Computed values

compound, space group, system, theory, IP [eV]
AlBN2, P3m1, "(11-20) surface, 7.1 Å film", PBE0@PBE, 6.2
Cd4As2S, No. 156, "(11-20) facet, 8.9 Å film", DFT-PBE, 5.1
Sn2HfS6, No. 148, "ultrathin sheet, 2 layers", DFT-PBE, 6.8
MgCd2Se3, No. 119, "(100) facet, 6.4 Å film", DFT-PBEsol, 5.7